{"formula": "pristine W(110)", "case": "surface W atom (bonded to 10 W, and to 2 C and O of the adsorbate; 0.1 Å above the adsorbate-free surface's top heavy atom) beside the adsorbed product of the step CCTBA → CO* + C11H10Co2O5* (CCTBA dissociates at its Co-C bond), surface coverage 0.88 nm⁻²", "xc": "RPBE ΔSCF on r2SCAN+rVV10 geometries", "remark": "its lab check passed, but had no case like this; the product may have lower forms", "EB(W 4f7/2) (EF = 0, calibrated to one experimental line) [eV]": 31.54, "W 4f7/2 CLS relative to the substrate component [eV]": 0.14}